Computed values

Crystal & Space group & Case & Method & Remark & Result & measured \\
\hline
RbO$_{2}$Cl & Cmcm & +0.5% biaxial strain in the (001) plane & r2SCAN meta-GGA & - & strain energy 0.126 meV/atom; average in-plane stress (tensile positive) 0.202 GPa & - \\
Cd$_{2}$CaCs$_{2}$S$_{4}$ & C2/m & - & r2SCAN meta-GGA & - & reciprocal of the direction-averaged inverse hole effective mass 0.940 m_0 & - \\
L12 Ni$_{3}$Mn & Pm$\bar{3}$m & +1% uniaxial strain along [110] & rVV10+SOC & - & DOS within ~0.2 eV of E$_{F}$ 1.057 states/eV per atom; maximum local spin moment 3.125 Bohr magnetons; largest magnitude of the atomic orbital moment μ$_{L}$ 0.027 Bohr magnetons & unstrained Ni3Mn (Cu3Au type, ordered, Pm-3m): ordered moment 3.18 μB (for Mn, 298 K, neutron diffraction) \\
SrKSCl & R3m & - & RPA@r2SCAN & - & E$_{f}$ -2.29 eV per atom & - \\
GaSb & R$\bar{3}$m & -2% uniaxial strain along [0001] & r2SCAN meta-GGA & - & average volume per atom 28.7 A^3/atom & - \\
ZnHgMgS$_{3}$ & Imm2 & - & r2SCAN meta-GGA & - & calculated VBM–CBM gap 1.66 eV & - \\
GaAlIn2S4 & I-42m & keeping the In2AlGaSe4 lattice & r2SCAN meta-GGA & - & DOS within ~0.2 eV of E$_{F}$ 0.111 states/eV per atom & - \\
Au$_{5}$La & P4/mmm & - & DFT (PBEsol) & - & C$_{33}$ 182.1 GPa; C$_{44}$ 34.65 GPa; Drude plasma energy ħω_p averaged over directions 4.818 eV; Drude plasma frequency for light polarized in the basal plane 4.715 eV; c-axis unscreened plasma energy 5.017 eV; ρ$_{0λ}$ averaged over transport directions 15.79 10⁻¹⁶ Ω m² & - \\
ZrHfPb$_{2}$O$_{6}$ & P1 & - & DFT (PBEsol) & doubtful: the cells may differ in a second way, such as a distortion that only some of them made, so their differences needn't come from the stated change & one-third of the trace of the high-frequency dielectric tensor 6.102 & - \\
Sn$_{3}$C & R$\bar{3}$m & - & DFT-LDA & - & E$_{f}$ 0.62 eV per atom & - \\
Ca$_{3}$Sr$_{3}$GeO$_{8}$ & C2/m & +3% biaxial strain in the (001) plane & r2SCAN meta-GGA & - & average volume per atom 16.0 A^3/atom & - \\
PbCuAsO$_{4}$ & P$\bar{1}$ & +1.5% biaxial strain in the (001) plane & r2SCAN meta-GGA & - & lowest Γ-point phonon frequency excluding acoustic modes (imaginary reported as negative) 46.47 cm-1; one-third of the trace of the high-frequency dielectric tensor 4.253; direction-averaged n(0) 2.062 & - \\